Relaxed structures from a DFT study of a neutral Si atom on As's site in clean GaAs(001)-c(4×4)β

They can include metastable forms and reference structures, such as a clean host or a free molecule. Learned potentials proposed many of the starting structures, and made any amorphous part.

A slab (As61Ga48H12Si, net moment 1 μB), relaxed in r2SCAN+rVV10 with the first 28 atoms held:
122
Lattice="11.2954 0 0 0 11.2954 0 0 0 32.5" pbc="T T F"
H 3.413 0.589 6
H 9.061 0.589 6
H 5.058 2.235 6
H 10.706 2.235 6
H 0.589 3.413 6
H 6.237 3.413 6
H 3.413 6.237 6
H 9.061 6.237 6
H 5.058 7.882 6
H 10.706 7.882 6
H 0.589 9.061 6
H 6.237 9.061 6
As 4.236 1.412 6.994
As 9.883 1.412 6.994
As 1.412 4.236 6.994
As 7.06 4.236 6.994
As 4.236 7.06 6.994
As 9.883 7.06 6.994
As 1.412 9.883 6.994
As 7.06 9.883 6.994
Ga 0 0 8.406
Ga 5.648 0 8.406
Ga 2.824 2.824 8.406
Ga 8.472 2.824 8.406
Ga 0 5.648 8.406
Ga 5.648 5.648 8.406
Ga 2.824 8.472 8.406
Ga 8.472 8.472 8.406
As 1.423 1.373 9.816
As 7.071 1.373 9.819
As 4.197 4.246 9.821
As 9.845 4.247 9.814
As 1.423 7.021 9.819
As 7.071 7.021 9.814
As 4.197 9.895 9.814
As 9.845 9.894 9.821
Ga 5.61 2.784 11.202
Ga 11.257 2.786 11.193
Ga 5.609 8.433 11.191
Ga 11.259 8.433 11.202
Ga 2.748 5.574 11.269
Ga 8.397 5.573 11.257
Ga 2.75 11.22 11.26
Ga 8.397 11.223 11.269
As 4.189 1.36 12.621
As 9.841 1.374 12.621
As 4.195 7.019 12.618
As 9.834 7.009 12.618
As 1.338 4.167 12.665
As 6.998 4.173 12.663
As 1.352 9.819 12.666
As 6.988 9.812 12.662
Ga 2.773 2.757 14.049
Ga 5.591 5.607 14.05
Ga 8.421 8.405 14.049
Ga 11.24 11.256 14.05
Ga 8.433 2.774 14.058
Ga 11.222 5.597 14.057
Ga 2.791 8.416 14.058
Ga 5.58 11.239 14.057
As 7.01 1.354 15.445
As 4.179 4.185 15.443
As 1.361 7.003 15.445
As 9.826 9.833 15.442
As 1.363 1.356 15.474
As 9.824 4.189 15.497
As 7.009 7.003 15.476
As 4.182 9.831 15.497
Ga 5.589 2.764 16.842
Ga 11.251 8.429 16.843
Ga 11.25 2.767 16.899
Ga 2.758 5.583 16.851
Ga 8.404 5.602 16.914
Ga 5.608 8.41 16.906
Ga 2.761 11.244 16.908
Ga 8.423 11.245 16.852
As 9.833 1.326 18.288
As 4.184 1.389 18.29
As 6.978 4.148 18.286
As 1.387 4.181 18.297
As 4.152 6.98 18.28
As 9.86 7.035 18.282
As 1.324 9.83 18.295
As 7.033 9.857 18.29
Ga 8.412 2.739 19.678
Ga 5.513 5.516 19.686
Ga 11.262 5.603 19.683
Ga 2.742 8.409 19.678
Ga 8.502 8.499 19.696
Ga 5.6 11.264 19.683
Ga 2.774 2.771 19.75
Ga 11.239 11.241 19.755
As 7.005 7.004 20.895
As 9.893 4.111 21.03
As 4.11 9.894 21.03
As 1.361 1.36 21.139
As 7.01 1.354 21.145
As 1.355 7.008 21.145
As 4.151 4.152 21.26
As 9.865 9.866 21.27
Ga 8.419 5.582 22.218
Ga 5.584 8.421 22.217
Ga 5.497 2.57 22.637
Ga 11.256 2.766 22.584
Ga 2.57 5.496 22.638
Ga 2.764 11.254 22.585
Ga 8.523 0.152 22.656
Ga 0.153 8.523 22.655
As 9.727 6.941 23.745
As 6.942 9.727 23.746
As 7.065 4.283 23.777
As 4.284 7.066 23.775
As 4.091 1.278 24.175
As 9.943 1.446 24.182
As 1.278 4.09 24.176
As 1.446 9.942 24.184
Si 6.212 6.212 24.915
As 7.94 7.939 25.199
As 8.834 3.368 25.272
As 10.654 5.212 25.264
As 3.368 8.833 25.271
As 5.212 10.654 25.264

A slab (As61Ga48H12Si, net moment 1 μB), relaxed in r2SCAN+rVV10 with the first 28 atoms held:
122
Lattice="11.2954 0 0 0 11.2954 0 0 0 32.5" pbc="T T F"
H 3.413 0.589 6
H 9.061 0.589 6
H 5.058 2.235 6
H 10.706 2.235 6
H 0.589 3.413 6
H 6.237 3.413 6
H 3.413 6.237 6
H 9.061 6.237 6
H 5.058 7.882 6
H 10.706 7.882 6
H 0.589 9.061 6
H 6.237 9.061 6
As 4.236 1.412 6.994
As 9.883 1.412 6.994
As 1.412 4.236 6.994
As 7.06 4.236 6.994
As 4.236 7.06 6.994
As 9.883 7.06 6.994
As 1.412 9.883 6.994
As 7.06 9.883 6.994
Ga 0 0 8.406
Ga 5.648 0 8.406
Ga 2.824 2.824 8.406
Ga 8.472 2.824 8.406
Ga 0 5.648 8.406
Ga 5.648 5.648 8.406
Ga 2.824 8.472 8.406
Ga 8.472 8.472 8.406
As 1.423 1.373 9.816
As 7.071 1.373 9.819
As 4.197 4.246 9.821
As 9.845 4.247 9.814
As 1.423 7.021 9.819
As 7.071 7.021 9.813
As 4.197 9.895 9.814
As 9.845 9.894 9.821
Ga 5.61 2.784 11.202
Ga 11.257 2.786 11.193
Ga 5.61 8.433 11.19
Ga 11.259 8.433 11.202
Ga 2.748 5.574 11.269
Ga 8.397 5.573 11.257
Ga 2.75 11.22 11.26
Ga 8.397 11.222 11.269
As 4.189 1.36 12.621
As 9.84 1.373 12.621
As 4.196 7.019 12.618
As 9.834 7.01 12.618
As 1.339 4.167 12.665
As 6.997 4.174 12.663
As 1.352 9.819 12.666
As 6.988 9.812 12.662
Ga 2.774 2.757 14.05
Ga 8.432 2.774 14.056
Ga 5.591 5.608 14.051
Ga 11.222 5.597 14.056
Ga 2.791 8.415 14.057
Ga 8.422 8.405 14.05
Ga 5.58 11.238 14.057
Ga 11.24 11.256 14.05
As 7.009 1.355 15.444
As 4.179 4.186 15.444
As 1.361 7.002 15.443
As 9.826 9.833 15.444
As 1.362 1.355 15.475
As 9.824 4.188 15.494
As 7.01 7.003 15.478
As 4.182 9.83 15.495
Ga 5.59 2.765 16.843
Ga 11.253 8.428 16.842
Ga 11.249 2.768 16.899
Ga 2.756 5.582 16.852
Ga 8.406 5.6 16.914
Ga 5.606 8.41 16.906
Ga 2.761 11.243 16.908
Ga 8.422 11.247 16.852
As 9.832 1.329 18.29
As 4.18 1.392 18.288
As 6.981 4.146 18.287
As 1.384 4.18 18.298
As 4.148 6.98 18.279
As 9.866 7.031 18.28
As 1.325 9.828 18.296
As 7.031 9.86 18.288
Ga 8.419 2.746 19.687
Ga 5.508 5.51 19.68
Ga 11.266 5.601 19.691
Ga 2.743 8.409 19.683
Ga 8.504 8.496 19.682
Ga 5.598 11.271 19.681
Ga 2.766 2.767 19.752
Ga 11.237 11.24 19.753
As 7.003 7.004 20.874
As 9.897 4.118 21.047
As 4.114 9.898 21.03
As 1.357 1.351 21.147
As 7.007 1.36 21.147
As 1.361 7.005 21.155
As 4.145 4.146 21.254
As 9.864 9.859 21.26
Ga 8.399 5.591 22.215
Ga 5.596 8.421 22.201
Ga 8.519 0.141 22.64
Ga 5.484 2.569 22.638
Ga 11.275 2.772 22.603
Ga 2.762 11.244 22.594
Ga 2.582 5.492 22.652
Ga 0.147 8.521 22.655
As 9.7 6.955 23.741
As 4.316 7.073 23.747
As 6.944 9.712 23.742
As 7.039 4.304 23.769
As 4.087 1.272 24.181
As 9.923 1.426 24.184
As 1.303 4.087 24.192
As 1.452 9.921 24.193
Si 8.95 3.444 24.932
As 6.102 6.122 25.209
As 7.921 7.931 25.193
As 10.633 5.208 25.256
As 3.386 8.803 25.263
As 5.213 10.641 25.26

A slab (As61Ga48H12Si, net moment 1 μB), relaxed in r2SCAN+rVV10 with the first 28 atoms held:
122
Lattice="11.2954 0 0 0 11.2954 0 0 0 32.5" pbc="T T F"
H 3.413 0.589 6
H 9.061 0.589 6
H 5.058 2.235 6
H 10.706 2.235 6
H 0.589 3.413 6
H 6.237 3.413 6
H 3.413 6.237 6
H 9.061 6.237 6
H 5.058 7.882 6
H 10.706 7.882 6
H 0.589 9.061 6
H 6.237 9.061 6
As 4.236 1.412 6.994
As 9.883 1.412 6.994
As 1.412 4.236 6.994
As 7.06 4.236 6.994
As 4.236 7.06 6.994
As 9.883 7.06 6.994
As 1.412 9.883 6.994
As 7.06 9.883 6.994
Ga 0 0 8.406
Ga 5.648 0 8.406
Ga 2.824 2.824 8.406
Ga 8.472 2.824 8.406
Ga 0 5.648 8.406
Ga 5.648 5.648 8.406
Ga 2.824 8.472 8.406
Ga 8.472 8.472 8.406
As 1.422 1.373 9.816
As 7.07 1.373 9.819
As 4.197 4.246 9.821
As 9.845 4.246 9.814
As 1.423 7.021 9.819
As 7.07 7.021 9.814
As 4.197 9.895 9.814
As 9.845 9.895 9.821
Ga 5.611 2.785 11.202
Ga 11.257 2.787 11.194
Ga 5.61 8.434 11.191
Ga 11.259 8.433 11.202
Ga 2.748 5.574 11.269
Ga 8.397 5.573 11.258
Ga 2.75 11.221 11.26
Ga 8.397 11.223 11.268
As 4.189 1.361 12.621
As 9.839 1.374 12.621
As 4.195 7.02 12.618
As 9.835 7.01 12.618
As 1.339 4.169 12.666
As 6.998 4.173 12.664
As 1.352 9.819 12.666
As 6.988 9.813 12.662
Ga 2.775 2.758 14.049
Ga 8.422 8.404 14.049
Ga 11.239 11.257 14.05
Ga 8.433 2.773 14.059
Ga 5.592 5.61 14.05
Ga 11.222 5.598 14.058
Ga 2.792 8.417 14.058
Ga 5.581 11.24 14.057
As 7.01 1.353 15.448
As 4.181 4.186 15.443
As 1.363 7.003 15.447
As 9.825 9.833 15.443
As 1.36 1.359 15.472
As 9.823 4.191 15.495
As 7.01 7.004 15.477
As 4.183 9.832 15.495
Ga 5.593 2.768 16.846
Ga 11.254 8.433 16.843
Ga 11.249 2.772 16.898
Ga 2.762 5.583 16.853
Ga 8.401 5.599 16.917
Ga 5.609 8.412 16.907
Ga 2.76 11.248 16.902
Ga 8.423 11.243 16.856
As 9.83 1.333 18.284
As 4.178 1.394 18.282
As 6.98 4.149 18.294
As 1.388 4.181 18.297
As 4.158 6.981 18.279
As 9.859 7.035 18.279
As 1.326 9.836 18.293
As 7.027 9.86 18.296
Ga 8.408 2.73 19.692
Ga 5.506 5.508 19.698
Ga 11.276 5.618 19.679
Ga 2.75 8.412 19.672
Ga 8.504 8.496 19.694
Ga 5.592 11.279 19.684
Ga 11.236 11.253 19.747
Ga 2.782 2.779 19.754
As 7.016 6.99 20.894
As 9.891 4.128 21.021
As 4.116 9.895 21.024
As 1.374 1.35 21.137
As 1.362 7.022 21.139
As 6.964 1.389 21.151
As 4.158 4.137 21.266
As 9.869 9.872 21.254
Ga 5.598 8.416 22.197
Ga 8.396 5.542 22.255
Ga 0.009 2.813 22.547
Ga 8.463 0.125 22.601
Ga 2.599 5.514 22.62
Ga 0.151 8.531 22.646
Ga 2.771 11.242 22.592
Ga 5.576 2.676 22.748
As 9.72 6.973 23.709
As 4.309 7.079 23.746
As 6.94 9.708 23.748
Si 7.02 4.349 23.8
As 9.874 1.51 24.08
As 4.103 1.265 24.153
As 1.289 4.129 24.165
As 1.441 9.934 24.181
As 8.824 3.435 25.114
As 10.655 5.252 25.234
As 6.1 6.125 25.182
As 7.938 7.925 25.181
As 3.366 8.811 25.253
As 5.198 10.652 25.256

A slab (As61Ga48H12Si, net moment 1 μB), relaxed in r2SCAN+rVV10 with the first 28 atoms held:
122
Lattice="11.2954 0 0 0 11.2954 0 0 0 32.5" pbc="T T F"
H 3.413 0.589 6
H 9.061 0.589 6
H 5.058 2.235 6
H 10.706 2.235 6
H 0.589 3.413 6
H 6.237 3.413 6
H 3.413 6.237 6
H 9.061 6.237 6
H 5.058 7.882 6
H 10.706 7.882 6
H 0.589 9.061 6
H 6.237 9.061 6
As 4.236 1.412 6.994
As 9.883 1.412 6.994
As 1.412 4.236 6.994
As 7.06 4.236 6.994
As 4.236 7.06 6.994
As 9.883 7.06 6.994
As 1.412 9.883 6.994
As 7.06 9.883 6.994
Ga 0 0 8.406
Ga 5.648 0 8.406
Ga 2.824 2.824 8.406
Ga 8.472 2.824 8.406
Ga 0 5.648 8.406
Ga 5.648 5.648 8.406
Ga 2.824 8.472 8.406
Ga 8.472 8.472 8.406
As 1.422 1.373 9.816
As 7.071 1.373 9.819
As 4.197 4.246 9.822
As 9.845 4.247 9.814
As 1.423 7.021 9.819
As 7.07 7.021 9.814
As 4.197 9.894 9.814
As 9.845 9.895 9.822
Ga 5.611 2.785 11.202
Ga 11.257 2.786 11.193
Ga 5.61 8.434 11.191
Ga 11.259 8.433 11.202
Ga 2.748 5.574 11.269
Ga 8.397 5.573 11.257
Ga 2.749 11.219 11.259
Ga 8.397 11.223 11.269
As 4.189 1.359 12.618
As 9.84 1.374 12.622
As 4.195 7.02 12.619
As 9.834 7.009 12.618
As 1.338 4.167 12.665
As 6.998 4.174 12.663
As 1.351 9.818 12.667
As 6.988 9.812 12.662
Ga 2.774 2.754 14.046
Ga 8.422 8.404 14.048
Ga 8.433 2.774 14.059
Ga 5.592 5.609 14.051
Ga 11.222 5.597 14.057
Ga 2.791 8.416 14.059
Ga 5.578 11.239 14.057
Ga 11.238 11.256 14.051
As 7.006 1.357 15.444
As 4.18 4.183 15.439
As 1.361 7.001 15.446
As 9.824 9.833 15.444
As 1.365 1.354 15.473
As 9.826 4.189 15.498
As 7.011 7.006 15.478
As 4.182 9.831 15.497
Ga 5.588 2.766 16.845
Ga 2.759 5.576 16.848
Ga 11.251 8.428 16.842
Ga 8.415 11.245 16.85
Ga 11.255 2.767 16.898
Ga 8.405 5.602 16.915
Ga 5.608 8.414 16.908
Ga 2.761 11.244 16.911
As 9.832 1.324 18.277
As 4.183 1.39 18.293
As 1.394 4.175 18.301
As 6.979 4.15 18.287
As 4.154 6.974 18.272
As 9.863 7.035 18.282
As 1.326 9.825 18.297
As 7.024 9.868 18.297
Ga 8.417 2.736 19.671
Ga 5.51 5.515 19.687
Ga 11.271 5.601 19.679
Ga 2.751 8.399 19.674
Ga 8.499 8.503 19.686
Ga 11.228 11.237 19.745
Ga 5.591 11.276 19.702
Ga 2.779 2.764 19.764
As 6.999 7.017 20.886
As 9.893 4.118 21.022
As 4.097 9.893 21.038
As 1.337 1.356 21.135
As 1.362 7.003 21.146
As 7.003 1.38 21.153
As 4.157 4.152 21.269
As 9.859 9.862 21.268
Ga 8.43 5.608 22.196
Ga 5.589 8.433 22.221
Ga 8.513 0.156 22.645
Ga 11.241 2.767 22.583
Ga 2.577 5.493 22.648
Ga 0.144 8.509 22.647
Ga 2.679 11.223 22.594
Ga 5.541 2.645 22.692
As 9.725 6.931 23.747
As 7.102 4.339 23.763
As 4.311 7.069 23.76
As 6.96 9.7 23.773
Si 4.285 1.035 23.96
As 9.925 1.449 24.181
As 1.282 4.074 24.173
As 1.414 9.893 24.21
As 6.114 6.111 25.208
As 7.949 7.903 25.198
As 8.822 3.378 25.272
As 10.661 5.201 25.264
As 3.364 8.784 25.282
As 5.227 10.594 25.299

A slab (As61Ga48H12Si, net moment 1 μB), relaxed in r2SCAN+rVV10 with the first 28 atoms held:
122
Lattice="11.2954 0 0 0 11.2954 0 0 0 32.5" pbc="T T F"
H 3.413 0.589 6
H 9.061 0.589 6
H 5.058 2.235 6
H 10.706 2.235 6
H 0.589 3.413 6
H 6.237 3.413 6
H 3.413 6.237 6
H 9.061 6.237 6
H 5.058 7.882 6
H 10.706 7.882 6
H 0.589 9.061 6
H 6.237 9.061 6
As 4.236 1.412 6.994
As 9.883 1.412 6.994
As 1.412 4.236 6.994
As 7.06 4.236 6.994
As 4.236 7.06 6.994
As 9.883 7.06 6.994
As 1.412 9.883 6.994
As 7.06 9.883 6.994
Ga 0 0 8.406
Ga 5.648 0 8.406
Ga 2.824 2.824 8.406
Ga 8.472 2.824 8.406
Ga 0 5.648 8.406
Ga 5.648 5.648 8.406
Ga 2.824 8.472 8.406
Ga 8.472 8.472 8.406
As 1.422 1.374 9.816
As 7.071 1.373 9.819
As 4.197 4.246 9.821
As 9.845 4.246 9.815
As 1.423 7.021 9.819
As 7.07 7.021 9.814
As 4.197 9.894 9.815
As 9.845 9.895 9.821
Ga 5.611 2.785 11.203
Ga 11.258 2.787 11.195
Ga 5.61 8.434 11.192
Ga 11.259 8.433 11.202
Ga 2.749 5.575 11.269
Ga 8.398 5.574 11.257
Ga 2.75 11.222 11.26
Ga 8.397 11.222 11.269
As 4.19 1.361 12.622
As 9.84 1.374 12.622
As 4.196 7.019 12.619
As 9.834 7.011 12.618
As 1.339 4.169 12.666
As 6.998 4.175 12.662
As 1.352 9.818 12.665
As 6.989 9.812 12.663
Ga 2.776 2.759 14.05
Ga 11.239 11.256 14.049
Ga 8.434 2.777 14.057
Ga 5.595 5.612 14.052
Ga 11.221 5.598 14.057
Ga 2.792 8.417 14.058
Ga 8.42 8.403 14.052
Ga 5.581 11.239 14.058
As 7.01 1.357 15.444
As 4.183 4.189 15.444
As 1.361 7.004 15.444
As 9.825 9.831 15.444
As 1.364 1.355 15.47
As 9.822 4.192 15.496
As 7.011 7.003 15.482
As 4.187 9.827 15.495
Ga 5.593 2.768 16.845
Ga 11.251 8.427 16.846
Ga 11.251 2.768 16.892
Ga 2.76 5.586 16.852
Ga 8.405 5.602 16.925
Ga 5.609 8.41 16.916
Ga 2.765 11.243 16.9
Ga 8.422 11.248 16.852
As 9.838 1.328 18.283
As 4.181 1.39 18.282
As 1.39 4.176 18.289
As 6.972 4.156 18.294
As 4.159 6.971 18.284
As 9.856 7.041 18.287
As 1.328 9.832 18.289
As 7.042 9.854 18.291
Ga 8.417 2.746 19.67
Ga 2.772 2.766 19.748
Ga 5.536 5.542 19.735
Ga 11.265 5.599 19.669
Ga 2.749 8.409 19.669
Ga 8.475 8.475 19.736
Ga 11.246 11.244 19.748
Ga 5.602 11.268 19.669
Si 7.013 7 20.876
As 9.916 4.099 21.03
As 4.107 9.907 21.027
As 1.361 1.358 21.143
As 7.013 1.355 21.131
As 1.363 7.001 21.131
As 4.142 4.136 21.247
As 9.878 9.872 21.247
Ga 8.41 5.603 22.127
Ga 5.611 8.406 22.126
Ga 8.521 0.136 22.629
Ga 5.51 2.584 22.625
Ga 11.259 2.757 22.588
Ga 2.582 5.492 22.628
Ga 0.136 8.504 22.626
Ga 2.76 11.254 22.582
As 7.089 4.306 23.715
As 9.708 6.925 23.714
As 4.319 7.069 23.709
As 6.945 9.696 23.711
As 4.121 1.257 24.159
As 9.913 1.447 24.171
As 1.272 4.101 24.172
As 1.463 9.892 24.16
As 6.103 6.091 25.149
As 8.806 3.374 25.246
As 10.639 5.208 25.247
As 7.923 7.91 25.15
As 3.387 8.791 25.233
As 5.222 10.628 25.235

A slab (As61Ga48H12Si, net moment 0.9 μB), relaxed in r2SCAN+rVV10 with the first 28 atoms held:
122
Lattice="11.2954 0 0 0 11.2954 0 0 0 32.5" pbc="T T F"
H 3.413 0.589 6
H 9.061 0.589 6
H 5.058 2.235 6
H 10.706 2.235 6
H 0.589 3.413 6
H 6.237 3.413 6
H 3.413 6.237 6
H 9.061 6.237 6
H 5.058 7.882 6
H 10.706 7.882 6
H 0.589 9.061 6
H 6.237 9.061 6
As 4.236 1.412 6.994
As 9.883 1.412 6.994
As 1.412 4.236 6.994
As 7.06 4.236 6.994
As 4.236 7.06 6.994
As 9.883 7.06 6.994
As 1.412 9.883 6.994
As 7.06 9.883 6.994
Ga 0 0 8.406
Ga 5.648 0 8.406
Ga 2.824 2.824 8.406
Ga 8.472 2.824 8.406
Ga 0 5.648 8.406
Ga 5.648 5.648 8.406
Ga 2.824 8.472 8.406
Ga 8.472 8.472 8.406
As 1.421 1.375 9.816
As 7.07 1.374 9.819
As 4.198 4.245 9.82
As 9.846 4.246 9.815
As 1.422 7.022 9.819
As 7.069 7.023 9.814
As 4.198 9.893 9.815
As 9.847 9.893 9.821
Ga 5.612 2.787 11.205
Ga 11.259 2.789 11.198
Ga 5.612 8.436 11.196
Ga 11.261 8.435 11.205
Ga 2.752 5.577 11.268
Ga 8.401 5.577 11.258
Ga 2.754 11.225 11.261
Ga 8.401 11.226 11.268
As 4.192 1.365 12.624
As 9.841 1.375 12.623
As 4.198 7.019 12.62
As 9.838 7.013 12.621
As 1.344 4.171 12.666
As 6.999 4.177 12.662
As 1.355 9.82 12.665
As 6.992 9.817 12.662
Ga 2.779 2.763 14.056
Ga 8.434 2.778 14.06
Ga 5.594 5.61 14.057
Ga 11.229 5.601 14.061
Ga 2.794 8.417 14.06
Ga 8.424 8.408 14.053
Ga 5.585 11.244 14.061
Ga 11.244 11.259 14.052
As 9.83 9.835 15.445
As 1.366 1.358 15.473
As 7.011 1.362 15.451
As 4.184 4.19 15.453
As 9.827 4.193 15.491
As 1.368 7.004 15.451
As 7.013 7.007 15.478
As 4.188 9.832 15.491
Ga 11.257 8.432 16.849
Ga 5.593 2.768 16.863
Ga 11.254 2.775 16.896
Ga 2.762 5.586 16.871
Ga 8.407 5.601 16.917
Ga 5.607 8.411 16.909
Ga 2.772 11.247 16.904
Ga 8.428 11.252 16.856
As 9.842 1.333 18.287
As 4.17 1.394 18.292
As 1.395 4.164 18.298
As 6.979 4.17 18.295
As 4.175 6.978 18.289
As 9.866 7.033 18.281
As 1.334 9.836 18.293
As 7.034 9.861 18.287
Ga 8.407 2.743 19.673
Ga 5.465 5.467 19.744
Ga 11.279 5.6 19.676
Ga 2.746 8.401 19.674
Ga 8.51 8.506 19.69
Ga 5.604 11.282 19.677
Ga 2.818 2.812 19.797
Ga 11.249 11.248 19.755
As 7.011 7.004 20.859
As 9.903 4.111 21.022
As 4.118 9.896 21.021
As 1.365 1.363 21.136
As 7.012 1.36 21.142
As 1.366 7.001 21.141
Si 4.15 4.145 21.268
As 9.873 9.87 21.254
Ga 8.413 5.585 22.191
Ga 5.592 8.41 22.193
Ga 8.518 0.148 22.628
Ga 5.457 2.615 22.581
Ga 11.257 2.761 22.59
Ga 2.613 5.442 22.584
Ga 0.145 8.505 22.622
Ga 2.765 11.258 22.583
As 7.068 4.293 23.738
As 9.711 6.945 23.724
As 4.302 7.053 23.734
As 6.958 9.704 23.724
As 4.148 1.243 24.149
As 9.909 1.454 24.172
As 1.253 4.132 24.16
As 1.468 9.892 24.157
As 10.635 5.221 25.248
As 6.111 6.104 25.165
As 7.929 7.92 25.161
As 3.397 8.798 25.245
As 5.229 10.627 25.243
As 8.807 3.389 25.254

A slab (As61Ga48H12Si, net moment 0.9 μB), relaxed in r2SCAN+rVV10 with the first 28 atoms held:
122
Lattice="11.2954 0 0 0 11.2954 0 0 0 32.5" pbc="T T F"
H 3.413 0.589 6
H 9.061 0.589 6
H 5.058 2.235 6
H 10.706 2.235 6
H 0.589 3.413 6
H 6.237 3.413 6
H 3.413 6.237 6
H 9.061 6.237 6
H 5.058 7.882 6
H 10.706 7.882 6
H 0.589 9.061 6
H 6.237 9.061 6
As 4.236 1.412 6.994
As 9.883 1.412 6.994
As 1.412 4.236 6.994
As 7.06 4.236 6.994
As 4.236 7.06 6.994
As 9.883 7.06 6.994
As 1.412 9.883 6.994
As 7.06 9.883 6.994
Ga 0 0 8.406
Ga 5.648 0 8.406
Ga 2.824 2.824 8.406
Ga 8.472 2.824 8.406
Ga 0 5.648 8.406
Ga 5.648 5.648 8.406
Ga 2.824 8.472 8.406
Ga 8.472 8.472 8.406
As 1.421 1.375 9.816
As 7.07 1.374 9.818
As 4.198 4.245 9.82
As 9.846 4.246 9.815
As 1.422 7.022 9.818
As 7.069 7.022 9.814
As 4.198 9.894 9.815
As 9.846 9.893 9.821
Ga 5.613 2.787 11.204
Ga 11.26 2.789 11.198
Ga 5.612 8.436 11.195
Ga 11.262 8.435 11.205
Ga 2.752 5.577 11.268
Ga 8.401 5.577 11.258
Ga 2.754 11.225 11.261
Ga 8.401 11.226 11.268
As 4.192 1.365 12.623
As 9.841 1.376 12.623
As 4.197 7.02 12.62
As 9.838 7.013 12.62
As 1.344 4.172 12.666
As 6.999 4.178 12.662
As 1.355 9.821 12.665
As 6.992 9.817 12.662
Ga 2.779 2.763 14.055
Ga 8.433 2.778 14.06
Ga 5.593 5.61 14.057
Ga 11.228 5.601 14.061
Ga 2.794 8.418 14.06
Ga 8.425 8.408 14.053
Ga 5.585 11.245 14.061
Ga 11.243 11.26 14.052
As 7.01 1.363 15.45
As 9.829 9.837 15.445
As 1.364 1.361 15.473
As 4.183 4.191 15.453
As 9.825 4.195 15.491
As 1.368 7.007 15.451
As 7.012 7.008 15.478
As 4.186 9.834 15.491
Ga 11.257 8.434 16.849
Ga 5.592 2.768 16.862
Ga 11.252 2.778 16.897
Ga 2.762 5.587 16.871
Ga 8.405 5.601 16.917
Ga 5.605 8.412 16.909
Ga 2.768 11.249 16.904
Ga 8.425 11.252 16.857
As 9.836 1.338 18.286
As 4.165 1.399 18.291
As 1.389 4.171 18.3
As 6.973 4.174 18.295
As 4.171 6.983 18.289
As 9.861 7.039 18.28
As 1.329 9.841 18.294
As 7.028 9.866 18.287
Ga 8.403 2.744 19.674
Ga 5.462 5.467 19.746
Ga 11.277 5.611 19.678
Ga 2.745 8.405 19.675
Ga 8.505 8.508 19.69
Ga 5.592 11.281 19.677
Ga 2.814 2.817 19.796
Ga 11.243 11.254 19.755
As 6.999 7.014 20.861
As 9.888 4.126 21.022
As 4.106 9.906 21.025
As 1.362 1.367 21.136
As 6.995 1.37 21.141
As 1.357 7.015 21.145
Si 4.138 4.156 21.27
As 9.867 9.875 21.255
Ga 8.402 5.595 22.201
Ga 5.579 8.414 22.195
Ga 8.492 0.135 22.619
Ga 5.434 2.613 22.584
Ga 11.267 2.781 22.578
Ga 2.606 5.456 22.587
Ga 0.149 8.525 22.631
Ga 2.751 11.254 22.594
As 7.037 4.308 23.739
As 9.699 6.961 23.729
As 4.283 7.075 23.744
As 6.937 9.712 23.73
As 9.878 1.485 24.136
As 4.121 1.257 24.162
As 1.242 4.15 24.161
As 1.441 9.92 24.183
As 8.793 3.399 25.239
As 10.621 5.234 25.249
As 6.094 6.118 25.171
As 7.916 7.932 25.169
As 3.38 8.812 25.262
As 5.212 10.64 25.25
